rev-vdW-DF2 gives adsorbed Al(CH3)2 on the aluminum-terminated (001) surface of θ-phase CuAl2 precovered by 10.9 nitrogen atoms per square nanometer (supercell area of 1.46 nm²) (remark: the surface itself rearranges; may include a further rebuilding of the surface) a d_min(Al_ads-Al_surf) of 2.65 angstrom, a longest aluminum-carbon bond length in the adsorbate of 1.99 angstrom and a d(C–H) in the adsorbate of 1.10 angstrom. rev-vdW-DF2 predicts that AlClI on the Al/Sc-terminated (111) surface of Al3Sc has a d_min(Al_ads-Al_surf) of 2.66 angstrom, a shortest adsorbate-to-substrate Al–Sc bond distance of 2.98 angstrom, a shortest adsorbate-to-substrate I–Sc bond distance of 3.01 angstrom, a d(Al–Cl) in the adsorbate of 2.13 angstrom and a d(Al–I) in the adsorbate of 2.67 angstrom. rev-vdW-DF2 gives Al(C2H5)2F adspecies on the Al termination of Al3Ta(110) a d_min(Al_ads-Al_surf) of 2.62 angstrom, a shortest adsorbate-to-substrate Al–Ta bond distance of 2.82 angstrom, a shortest adsorbate-to-substrate C–Al bond distance of 2.19 angstrom, a shortest adsorbate-to-substrate F–Al bond distance of 1.88 angstrom, a longest aluminum-carbon bond length in the adsorbate of 2.26 angstrom and a d_C–C of the adsorbed species of 1.53 angstrom. rev-vdW-DF2 predicts that adsorbed Al(N(CH3)2)(CH3)2 on γ-TiAl(110) with Al termination (remark: some starts fell apart, so it may be short-lived) has a d_min(Al_ads-Al_surf) of 2.61 angstrom, a shortest adsorbate-to-substrate Al–Ti bond distance of 2.97 angstrom, a shortest adsorbate-to-substrate C–Al bond distance of 2.29 angstrom, a shortest adsorbate-to-substrate N–Al bond distance of 1.99 angstrom, a longest aluminum-carbon bond length in the adsorbate of 2.14 angstrom and a d(Al–N) in the adsorbate of 2.01 angstrom. rev-vdW-DF2 predicts that Al(CH3)2F adsorbed on Al-terminated Al3Ti(110) (remark: some starts fell apart, so it may be short-lived) has a d_min(Al_ads-Al_surf) of 2.73 angstrom, a shortest adsorbate-to-substrate Al–Ti bond distance of 2.75 angstrom, a shortest adsorbate-to-substrate C–Al bond distance of 2.10 angstrom, a shortest adsorbate-to-substrate F–Al bond distance of 1.90 angstrom, a longest aluminum-carbon bond length in the adsorbate of 2.47 angstrom and a d(Al–F) in the adsorbate of 1.87 angstrom. rev-vdW-DF2 gives AlH(CH3)Cl adspecies on the Al termination of RuAl(100) a d_min(Al_ads-Al_surf) of 2.58 angstrom, a shortest adsorbate-to-substrate Al–Ru bond distance of 2.59 angstrom, a shortest adsorbate-to-substrate Cl–Al bond distance of 2.42 angstrom, a shortest adsorbate-to-substrate H–Al bond distance of 1.76 angstrom, a d(Al–C) in the adsorbate of 1.98 angstrom and a d(C–H) in the adsorbate of 1.10 angstrom.